Calculated properties

amorphous SiO2 with 4.1×10¹⁴ OH/cm², reaction O-H* + Ru(dmbd)(CO)3 → O-Ru(CO)3(dmbd·H)* (Ru(dmbd)(CO)3 = tricarbonyl(2,3-dimethylbutadiene)ruthenium) at a full inhibitor layer of (dimethylamino)trimethylsilane (bound by SiMe3(NMe2) + H* → SiC3H9* + C2H7N; 2.8 per nm²), less one molecule per cell,, in-plane cell area 1.45 nm² by r2SCAN+rVV10 (remark: not checked against measurements; one patch of a glass that a learned potential made; the slab has a lower form) → energy of the transition state with respect to the separated reactants 1.52 eV, activation barrier from the adsorbed state 2.17 eV, adsorbed-product state energy with respect to the isolated reactants 0.30 eV
amorphous HfO2 with 6.7×10¹⁴ OH/cm², reaction O-H* + HfCl4 → O-HfCl3* + HCl at a full inhibitor layer of butanethiol (bound by BuSH + OH* → C4H9S* + H2O; 3.3 per nm²), less one molecule per cell,, in-plane cell area 1.19 nm² by rev-vdW-DF2//r2SCAN+rVV10 (remark: not checked against measurements; an unconfirmed saddle; one patch of a glass that a learned potential made) → energy of the transition state with respect to the separated reactants -0.70 eV, activation barrier from the adsorbed state 0.80 eV, shift of the transition-state energy by the inhibitor, inhibited less uninhibited surface, each at its best site 0.61 eV
amorphous Al2O3 with 7.2×10¹⁴ OH/cm², reaction O-[C3H9Si]* + MoCl5 → O-MoCl4* + [C3H9Si]Cl at a full inhibitor layer of (dimethylamino)trimethylsilane (bound by SiMe3(NMe2) + H* → SiC3H9* + C2H7N; 2.7 per nm²), in-plane cell area 1.11 nm² by r2SCAN+rVV10 (remark: not checked against measurements; one patch of a glass that a learned potential made; the slab has a lower form) → energy of the transition state with respect to the separated reactants 0.75 eV, activation barrier from the adsorbed state 1.43 eV, adsorbed-product state energy with respect to the isolated reactants -1.16 eV, reaction energy from the separated reactants to the separated products -0.68 eV
bare W(110), reaction HfCp(NMe2)3 → C11H22HfN3* + H* (by C-H scission; HfCp(NMe2)3 = (cyclopentadienyl)tris(dimethylamido)hafnium) at a full inhibitor layer of 2,2,6,6-tetramethyl-3,5-heptanedione (enol) (bound by Hthd → C11H19O2* + ½ H2; 1.3 per nm²), 1.48 nm² cell by r2SCAN+rVV10 (remark: not checked against measurements) → energy of the transition state with respect to the separated reactants 0.33 eV, activation barrier from the adsorbed state 1.12 eV, shift of the transition-state energy by the inhibitor, inhibited less uninhibited surface, each at its best site 3.54 eV